DFT results

NbCo2 (Fd-3m) (+1% biaxial strain in (111), no Poisson relaxation) was studied in PET-OMat-S (machine-learned potential), where its energy relative to the unstrained cell equals 3.616 meV/atom and its mean in-plane stress, positive in tension equals 4.417 GPa. 3R delafossite YCuO2 (+1% axial strain along [0001] at fixed cross-section) was studied in SevenNet-0 (machine-learned potential), where its energy relative to the unstrained cell equals 1.248 meV/atom and its uniaxial stress, positive in tension equals 2.527 GPa. Within DFT-PBE, Cd4Zn2Se3Te3 (Cm) (-3.6% uniaxial strain along [010], other dimensions held) (remark: doubtful) is found to have an energy relative to the unstrained cell of 9.080 meV/atom. Within MEAM (force field), MnCoNi2 (Pmmm) (-1.2% uniaxial strain along [100]) is found to have an energy relative to the unstrained cell of 1.099 meV/atom and a uniaxial stress, positive in tension of -2.643 GPa. ordered Cd0.5Zn0.5Ga2O4 (C2/m) (+1% biaxial strain in (001), no Poisson relaxation) was studied in DFT-PBE, where its energy relative to the unstrained cell equals 2.391 meV/atom and its mean in-plane stress, positive in tension equals 3.669 GPa. Within PET-MAD-S 1.6+D3(BJ) (machine-learned potential), zinc-blende BeSe (F-43m) (-2.4% uniaxial strain along [111]) is found to have an energy relative to the unstrained cell of 5.181 meV/atom and a uniaxial stress, positive in tension of -4.145 GPa. Within MACE-MPA-0 (machine-learned potential), YSc5N6 (Pmmm) (-3% biaxial strain in the (001) plane) is found to have an energy relative to the unstrained cell of 31.05 meV/atom and a mean in-plane stress, positive in tension of -14.49 GPa. PbBaZr2O6 (P4/mmm) (+1% uniaxial strain along [100]) was studied in DFT-PBEsol, where its energy relative to the unstrained cell equals 1.129 meV/atom and its uniaxial stress, positive in tension equals 2.682 GPa. Within DFT-PBEsol, SmCo2Al3 (P6/mmm) (+1.5% biaxial strain in (0001), no Poisson relaxation) (remark: doubtful: the reference from which the result counts may be unsound) is found to have an energy relative to the unstrained cell of -0.094 meV/atom. WTi3C4 (R-3m) (+1% equibiaxial strain in (0001)) was studied in GFN1-xTB (tight binding), where its energy relative to the unstrained cell equals 2.947 meV/atom and its mean in-plane stress, positive in tension equals 4.827 GPa. Within PBE+D3(BJ), ordered NbSTe0.5Se0.5 (R3m) (+0.75% equibiaxial strain in (0001)) (remark: doubtful) is found to have an energy relative to the unstrained cell of 1.191 meV/atom. WGeSiO6 (P2) ([001] axis strained uniaxially by +3%) was studied in MACE-MPA-0 (machine-learned potential), where its energy relative to the unstrained cell equals 1.756 meV/atom and its uniaxial stress, positive in tension equals 1.213 GPa. TaNbWC3 (P3m1) (-1% equibiaxial strain in (0001)) was studied in PET-OMat-S (machine-learned potential), where its energy relative to the unstrained cell equals 3.428 meV/atom and its mean in-plane stress, positive in tension equals -5.043 GPa. Within GFN1-xTB (tight binding), ordered Si0.5Ge0.25Sn0.25 (Pmma) ([100] axis strained uniaxially by +1.6%) is found to have an energy relative to the unstrained cell of 1.388 meV/atom and a uniaxial stress, positive in tension of 1.254 GPa. Within PET-OMAD-S (machine-learned potential), Ta2TiVC4 (P2/m) (-1% biaxial strain in the (010) plane) is found to have an energy relative to the unstrained cell of 3.563 meV/atom and a mean in-plane stress, positive in tension of -5.672 GPa. PdNiSi2 (Pmc21) (+3% biaxial strain in the (100) plane, other dimensions held) was studied in MACE-MPA-0 (machine-learned potential), where its energy relative to the unstrained cell equals 23.91 meV/atom and its mean in-plane stress, positive in tension equals 8.810 GPa. Within MACE-MPA-0 (machine-learned potential), ThGa2 (I41/amd) (+0.8% equibiaxial strain in (001)) is found to have an energy relative to the unstrained cell of 1.763 meV/atom and a mean in-plane stress, positive in tension of 1.557 GPa. Heusler Rh2CuSn (Fm-3m) (+2.4% biaxial strain in the (001) plane) was studied in MACE-MPA-0 (machine-learned potential), where its energy relative to the unstrained cell equals 6.621 meV/atom and its mean in-plane stress, positive in tension equals 3.187 GPa. ordered InP0.8As0.2 (I-4m2) (+1.5% biaxial strain in (001), no Poisson relaxation) was studied in PET-MAD-S 1.6+D3(BJ) (machine-learned potential), where its energy relative to the unstrained cell equals 4.981 meV/atom and its mean in-plane stress, positive in tension equals 1.991 GPa. L12 NbRu3 (Pm-3m) (-2.4% biaxial strain in the (001) plane) was studied in CHGNet 0.3.0 (machine-learned potential), where its energy relative to the unstrained cell equals 2.733 meV/atom and its mean in-plane stress, positive in tension equals -1.646 GPa. Within DFT-PBEsol, Mg4TiSnO8 (F-43m) (+1.5% shear, axes [110] and [001]) is found to have an energy relative to the unstrained cell of 0.710 meV/atom and a shear stress of 1.404 GPa. La2Au2GeIn (P3m1) ([1-100] axis strained uniaxially by +1%) was studied in PET-OMat-S (machine-learned potential), where its energy relative to the unstrained cell equals 0.305 meV/atom and its uniaxial stress, positive in tension equals 0.415 GPa. Within EAM (force field), Fe2Pt2PdNi (Cm) (+3.6% axial strain along [100] at fixed cross-section) is found to have an energy relative to the unstrained cell of 12.88 meV/atom and a uniaxial stress, positive in tension of 8.692 GPa. ZrTaNbN3 (C2/c) (+1% axial strain along [001] at fixed cross-section) was studied in CHGNet 0.3.0 (machine-learned potential), where its energy relative to the unstrained cell equals 1.053 meV/atom and its uniaxial stress, positive in tension equals 2.955 GPa.